Sn2Pb2Se2STe (space group Pmm2) by AM05 (remark: doubtful: it includes the strain energy of another functional's geometry) → E_mix (ref. Pb2Sn2S3Te and Pb2Sn2Se3Te, both Pmm2) -5.520 meV atom⁻¹
Sn4Pb4Se5STe2 (space group Fmm2) by HSE06 (remark: doubtful: it includes the strain energy of another functional's geometry) → E_mix (ref. Pb2Sn2S3Te and Pb2Sn2Se3Te, both Pmm2) -2.164 meV atom⁻¹